First-principles data

Compound  Case  Theory  Remark  Result
amorphous SiOCN with 11% H (modelled as Si40O40N18C10H14)  one Xe atom, at one cell's lowest site, centred 2.84 Å from the nearest atom of the undisturbed glass, closest contact Xe to H 2.87 Å, at rest  r2SCAN+rVV10  the glass is a bond-switching model  Bader charge of Xe 0.03 e; largest displacement of an atom of the glass 0.15 Å; strain energy of the glass 0.01 eV
amorphous SiO2  one Xe atom, at one cell's bottleneck, in a ring of 7 Si and 7 O atoms, centred 2.19 Å from the nearest atom of the undisturbed glass, closest contact Xe to O 2.71 Å, at the transition state  r2SCAN+rVV10  a learned potential made the glass  Bader charge of Xe 0.05 e; largest displacement of an atom of the glass 0.56 Å; strain energy of the glass 1.17 eV
Rh(111) (clean surface)  Xe atom (bonded to Rh of the surface) of reacted XeF2 (split into Xe (on Rh) and 2 × F (on Rh)), adsorbed at an areal density of 1.01/nm²  r2SCAN on r2SCAN+rVV10 geometries  other products may be lower  Bader charge of Xe (ground state) 0.09 e; Bader charge of Xe (with the core hole, counting its charge) 0.81 e; adsorbate's gain of Bader electrons with the core hole (which overstates the charge transfer) 0.34
hydrogenated amorphous silicon carbonitride (SiCN:H) with 21% H (modelled as Si46N32C26H28)  one Xe atom, at one cell's bottleneck, centred 2.21 Å from the nearest atom of the undisturbed glass, closest contact Xe to H 2.54 Å, at the transition state  r2SCAN+rVV10  the glass is a bond-switching model; bonds of the glass change; the gas only turns or shifts at the saddle  Bader charge of Xe 0.03 e; largest displacement of an atom of the glass 2.19 Å; strain energy of the glass 3.52 eV; strain energy that stays once the gas is removed 1.41 eV
amorphous Si₃₆F₈O₆₈ representing fluorosilicate glass (SiOF) with 7 at.% F  one Xe atom, at the saddle point, passing through a ring of 11 Si and 11 O at one cell's bottleneck, centered 1.55 Å from the nearest atom of the glass before gas insertion, closest approach Xe to F 2.80 Å  r2SCAN+rVV10  the glass is a bond-switching model  Bader charge of Xe 0.08 e; largest displacement of an atom of the glass 1.26 Å; strain energy of the glass 1.20 eV
phosphosilicate glass with one P to eight Si (modelled as Si32P4O74)  one Xe atom, at one cell's lowest site, centred 2.72 Å from the nearest atom of the undisturbed glass, closest contact Xe to O 2.98 Å, at rest  r2SCAN+rVV10  the glass is a bond-switching model  Bader charge of Xe 0.05 e; largest displacement of an atom of the glass 0.34 Å; strain energy of the glass 0.22 eV
hydrogenated amorphous silicon nitride (SiN:H) with 20% H (modelled as Si44N62H26)  one Xe atom, at one cell's bottleneck, in a ring of 9 Si and 9 N atoms, centred 1.68 Å from the nearest atom of the undisturbed glass, closest contact Xe to H 2.42 Å, at the transition state  r2SCAN+rVV10  the glass is a bond-switching model  Bader charge of Xe 0.04 e; largest displacement of an atom of the glass 1.13 Å; strain energy of the glass 1.48 eV
Ir(111) (clean surface)  Xe atom (bonded to Ir of the surface) of reacted XeF2 (split into Xe (on Ir) and 2 × F (on Ir)), adsorbed at an areal density of 0.98/nm²  r2SCAN on r2SCAN+rVV10 geometries  other products may be lower  Bader charge of Xe (ground state) 0.14 e; Bader charge of Xe (with the core hole, counting its charge) 0.85 e; adsorbate's gain of Bader electrons with the core hole (which overstates the charge transfer) 0.39